Computed values

Compound  Symmetry  Case  Theory  H binding energy (one added atom) [eV]  Volume occupied by a single inserted H atom [Å³]  Δμ_tot of the cell upon incorporation of a single H atom [Bohr magnetons]
Sc6Ta2C7  Fm-3m  interstitial H  r2SCAN  1.54  -0.7  -1.05